Computed values

[r2SCAN] Mn7AsP3 [P-6m2]: D(E) averaged from about 0.4 eV below to about 0.4 eV above EF = 0.516 states/eV per atom, spin polarization P close to the Fermi level = -18.78 %, largest single-site spin moment (m_max) = 3.970 Bohr magnetons, formation energy referenced to the P-6m2 phases of Mn7P4 and Mn7As4 = 55.1 meV/atom
[r2SCAN] Al1 Ge4 La2 Ni3 [C222], As-for-Ge substitution (As_Ge) (site 1 of 3), 1-in-12 replacement: D(E) averaged from about 0.4 eV below to about 0.4 eV above EF = 0.408 states/eV per atom
[HSE06] Hf5Al11 [P4mm], neutral H interstitial, 32-atom cell: D(E) averaged from about 0.4 eV below to about 0.4 eV above EF = 0.271 states/eV per atom
[PBEsol] Bi5 In5 Sn2 [C2/m], Mg-for-Bi substitution (Mg_Bi) (12-fold site), 1-in-15 replacement: D(E) averaged from about 0.4 eV below to about 0.4 eV above EF = 0.511 states/eV per atom
[r2SCAN] Cu3 Pt1 [Pm-3m], neutral Pt vacancy (V_Pt), 32-site supercell: D(E) averaged from about 0.4 eV below to about 0.4 eV above EF = 0.409 states/eV per atom
[r2SCAN] WRu12 [Im-3]: D(E) averaged from about 0.4 eV below to about 0.4 eV above EF = 1.089 states/eV per atom
[r2SCAN] Mo1 Nb1 Ta2 Te8 [Imm2]: D(E) averaged from about 0.4 eV below to about 0.4 eV above EF = 0.612 states/eV per atom
[HISS] Cr1 Mo2 W1 [P4/mmm]: D(E) averaged from about 0.4 eV below to about 0.4 eV above EF = 0.357 states/eV per atom
[PBEsol] Nb1 Rh1 Si1 [Pnma], neutral Nb-on-Rh antisite defect (Nb_Rh), 24-site supercell: D(E) averaged from about 0.4 eV below to about 0.4 eV above EF = 0.517 states/eV per atom
[PBEsol] Ir10CoNi [Cm]: D(E) averaged from about 0.4 eV below to about 0.4 eV above EF = 1.298 states/eV per atom, spin polarization P close to the Fermi level = -1.11 %, largest single-site spin moment (m_max) = 1.440 Bohr magnetons, formation energy referenced to the Amm2 phases of Ir5Co and Ir5Ni = 2.059 meV/atom
[HSE06] L1₂-ordered Pt3Ag: D(E) averaged from about 0.4 eV below to about 0.4 eV above EF = 0.651 states/eV per atom
[PBEsol] In3 Pt12 Ta1 [P4/mmm]: D(E) averaged from about 0.4 eV below to about 0.4 eV above EF = 0.497 states/eV per atom
[r2SCAN] CaRh3Ge2 [P6/mmm] (remark: doubtful): D(E) averaged from about 0.4 eV below to about 0.4 eV above EF = 0.406 states/eV per atom
[PBEsol] Au1 Sb1 Te2 [Cmmm], Bi-for-Te substitution (Bi_Te), 1-in-16 replacement: D(E) averaged from about 0.4 eV below to about 0.4 eV above EF = 0.478 states/eV per atom
[HSEsol] Mg2Fe3P [R-3m] (remark: not the ground state; doubtful: the run may have ended in a false, metastable or unconverged electronic or spin state): D(E) averaged from about 0.4 eV below to about 0.4 eV above EF = 0.459 states/eV per atom, spin polarization P close to the Fermi level = -42.68 %
[HSE06] Cu4 Pt7 [P-1], neutral Cu vacancy (V_Cu) (site 1 of 2), 33-site supercell: D(E) averaged from about 0.4 eV below to about 0.4 eV above EF = 0.602 states/eV per atom
[r2SCAN+SOC] Se3 Si1 Y4 [I4/mmm], neutral Si vacancy (V_Si), 32-site supercell: D(E) averaged from about 0.4 eV below to about 0.4 eV above EF = 0.404 states/eV per atom
[HSE06] Mg1 Rh2 Ta1 [P4/mmm], Nb-for-Ta substitution (Nb_Ta), 1-in-8 replacement: D(E) averaged from about 0.4 eV below to about 0.4 eV above EF = 0.357 states/eV per atom
[r2SCAN] niobium(II) sulfide [P-3m1], In-for-Nb substitution (In_Nb), 1-in-18 replacement: D(E) averaged from about 0.4 eV below to about 0.4 eV above EF = 0.556 states/eV per atom
[PBEsol] Cu2 Hg1 Se2 Si1 Te2 [Fmm2]: D(E) averaged from about 0.4 eV below to about 0.4 eV above EF = 0.157 states/eV per atom
[PBEsol] Bi1 Sc5 Te4 [C2/m], S-for-Te substitution (S_Te) (site 1 of 2), 1-in-12 replacement: D(E) averaged from about 0.4 eV below to about 0.4 eV above EF = 0.578 states/eV per atom
[rev-vdW-DF2] Ir1 La8 Pt2 Ru1 [P2/m]: D(E) averaged from about 0.4 eV below to about 0.4 eV above EF = 0.982 states/eV per atom
[HSE06] Mo4C3Si [Pmm2], neutral N interstitial, 32-atom cell: D(E) averaged from about 0.4 eV below to about 0.4 eV above EF = 0.237 states/eV per atom
[r2SCAN] Al10 Cu3 Ru2 [P-1], neutral Al-on-Cu antisite defect (Al_Cu) (site 2 of 2), 30-site supercell: D(E) averaged from about 0.4 eV below to about 0.4 eV above EF = 0.358 states/eV per atom
[HSE03] As4 Ca1 Rh6 [P-6m2], Zn-for-As substitution (Zn_As) (9-fold site), 1-in-12 replacement: D(E) averaged from about 0.4 eV below to about 0.4 eV above EF = 0.382 states/eV per atom
[TM] B6 Lu2 Mg1 [P6/mmm]: D(E) averaged from about 0.4 eV below to about 0.4 eV above EF = 0.259 states/eV per atom
[optB88-vdW] A15 Mo3Pt [Pm-3n], Pd substituting for Mo, 8.33% Pd (remark: doubtful): D(E) averaged from about 0.4 eV below to about 0.4 eV above EF = 0.898 states/eV per atom
[SCAN+rVV10] Al1 Co2 Si2 [P-3m1], Pt-for-Al substitution (Pt_Al), 1-in-6 replacement: D(E) averaged from about 0.4 eV below to about 0.4 eV above EF = 0.421 states/eV per atom
[vdW-DF3-opt2] inverse perovskite La3InO, Bi-for-In substitution (Bi_In), 1-in-8 replacement (remark: doubtful): D(E) averaged from about 0.4 eV below to about 0.4 eV above EF = 0.774 states/eV per atom
[HSE06] As2 Bi1 Sb3 Y6 [P-1], Ge-for-Sb substitution (Ge_Sb) (site 2 of 2), 1-in-12 replacement: D(E) averaged from about 0.4 eV below to about 0.4 eV above EF = 0.122 states/eV per atom
[LDA] Au3 Ga6 Sr2 [P31m]: D(E) averaged from about 0.4 eV below to about 0.4 eV above EF = 0.409 states/eV per atom
[HSE12] B1 Pt3 [P6322], P-for-B substitution (P_B), 1-in-6 replacement: D(E) averaged from about 0.4 eV below to about 0.4 eV above EF = 0.248 states/eV per atom